Computed values

When the etch step (*F)2(*O)3AlF → the surface without it + AlF3(g) (AlF3 leaving; once the site has reacted with 3 HF) on clean α-Al2O3(0001) (surface unit cell of 1.37 nm²) is calculated with r2SCAN+rVV10 (remark: not checked against measurements; it's only for a move to another site; other bonds change too), the surface reaction energy before product desorption is 1.28 eV.
When the reaction O-H* + MoO2Cl2 → O-MoO2Cl* + HCl at a full inhibitor layer of butanethiol (bound by BuSH + OH* → C4H9S* + H2O; 3.3 per nm²) on a-HfO2 with a surface OH coverage of 6.7 per nm² (1.19 nm² surface unit cell) is calculated with r2SCAN+rVV10 (remark: not checked against measurements; one patch of a glass that a learned potential made), the reaction energy before product desorption, relative to the separated reactants is -0.60 eV and the energy of the separated products relative to the separated reactants is -0.26 eV.
We ran optB88-vdW//rev-vdW-DF2 on the surface reaction Rh(CH2CHCH2)(CO)2_ads → Rh(CH2CHCH)(CO)2_ads + H_ads on single-crystal Rh(211) (remark: this method puts whole depositions too far uphill) and found that its reaction energy with each species adsorbed separately is -0.10 eV.
When the reaction P=O + NH3 → P(NH2)-OH of one molecule with one P=O bond in BPSG (Si28B6P4O75 model, Si:B:P = 14:3:2) (arithmetic mean across 3 typical bonds) is calculated with r2SCAN on r2SCAN+rVV10 geometries (remark: the same calculation in r2SCAN+rVV10 missed its lab check on reaction energies; the glass is a bond-switching model), the ΔE_rxn (vs. free molecule + empty glass, negative = favourable) is 0.89 eV.
We ran optB88-vdW//rev-vdW-DF2 on the reaction Al(EtCp)Cl2* → AlCl2* + (EtCp)* on Al/Ni-terminated NiAl(110) (remark: this method puts whole depositions too far uphill) and found that its reaction energy with each species adsorbed separately is 0.27 eV.
We ran rev-vdW-DF2 on the reaction Ru(CH3)Cp(CO)* → Ru(CH3)(CO)* + (Cp)* on Ru(0001) (remark: this method puts whole depositions too far uphill) and found that its reaction energy with each species adsorbed separately is -0.67 eV.
We ran rev-vdW-DF2//r2SCAN+rVV10 on the reaction SnCl4(g) → SnCl3* + Cl* (dissociative adsorption) at two bonded surface atoms (bare Si and bare Si) on H-terminated Si(110) except at the reaction site (surface cell area 1.25 nm²) (remark: not checked against measurements) and found that its overall reaction energy, from the separated reactants to the product is -2.99 eV.
When Ir(CF3C(O)CC(CF3)O)* → Ir* + CF3C(O)CC(CF3)O* on Ir(211) is calculated with optB88-vdW//rev-vdW-DF2 (remark: this method puts whole depositions too far uphill), the reaction energy with each species adsorbed separately is -0.06 eV.